First-principles data

Hf substituting for Nb in D022 NbPd3 [I4/mmm] (1 in 9) was studied in r2SCAN+SOC, where its density of states within about 0.4 eV of the Fermi level equals 0.447 states/eV per atom.
monoclinic Sr-Cu-Ga compound Sr$_{3}$Cu$_{2}$Ga$_{7}$ [C2/m] was studied in GGA-PBEsol, where its computed band gap equals 0.0 eV.